According to DFT-r2SCAN, Sr3Rh2Au2Ge4 (Immm) has a width of the energy range where the principal components of Re ε differ in sign of 0.00 eV and an absorptive part ε_2 of the interband dielectric function averaged from 800 to 2500 nm of 27.
At the DFT-r2SCAN level, tetragonal Ga₁₆Ni₃Sc₄ (P4/mmm) shows a L* of 82, an a* value of 0.00, a color parameter b* of -1 and a C*_ab of 1.
According to DFT-r2SCAN, cubic Pb₄Fr₃F₁₂ (Im3̄m) has a total DOS at the Fermi energy calculated with SOC of 0.15 per eV per atom.
At the DFT-r2SCAN level, NaNbF5 (C2/c) shows a V_zz(Na) of -0.61 ×10²¹ V/m², an EFG asymmetry parameter η at the Na site of 0.86, a magnitude of the Na quadrupole coupling constant of 1.53 MHz, a maximum sodium nuclear quadrupole resonance (NQR) frequency of 0.855 MHz, a V_zz(Nb) of -11.2 ×10²¹ V/m² and an EFG asymmetry parameter η at the Nb site of 0.42.
According to r²SCAN+U+rVV10, niahite (NH₄MnPO₄·H₂O) has a T_N of 12 K, a mean-field estimate of the ordering temperature of 34 K, a Weiss constant θ of -46 K, a magnon band width of 3.8 meV and a max. magnon speed of 1.4 km s⁻¹.
According to DFT-r2SCAN, hexagonal K₄Er(P₃O₉)₂Cl·3H₂O (P6₃/m) has a single-crystal elastic constant C11 of 33.9 GPa, a single-crystal elastic constant C12 of 12.9 GPa, a single-crystal elastic constant C13 of 25.0 GPa, a single-crystal elastic constant C33 of 96.1 GPa and a single-crystal elastic constant C44 of 23.2 GPa.
According to DFT-r2SCAN, Co3Al4 (R-3m) has an ε_2^inter(0.5 eV) of 8.3, an ε_2^inter(0.75 eV) of 5.8, an ε_2^inter(1 eV) of 9.2, an ε_2^inter(1.25 eV) of 9.4, an ε_2^inter(1.5 eV) of 13 and an ε_2^inter(2 eV) of 15.
At the DFT-r2SCAN level, orthorhombic Ga₂NiHo (Cmcm) shows a real part ε_1 of the complex permittivity for 633 nm light of -4.8 and an imaginary dielectric function ε_2(633 nm) of 24.